MnO2Pd (R-3m) was studied in r2SCAN, where its cell volume per atom equals 11.5 Å3/atom.
Within mBEEF, CoV3 (Pm-3n) is found to have a cell volume per atom of 12.2 Å3/atom.